DFT results

r2SCAN+rVV10 gives hydroxylated monoclinic HfO2(001), with 7.6 bridging OH per nm², after adsorbing 5.7 HCl per nm² (1.05 nm² cell) (remark: a rebuilt layer, which a real surface needn't reach) a mean net atomic charge (Bader) before modification, surface Hf that gains 1 added Cl neighbours of 2.70 e, an avg. Bader partial charge, surface Hf carrying 1 added Cl, after modification of 2.72 e, an average initial length of the Hf–O back bonds left unbroken by the modification, for surface Hf atoms that bond to 1 added Cl of 2.113 Å and a mean d(Hf–O) of intact back bonds, post-modification, surface Hf with 1 added Cl of 2.122 Å.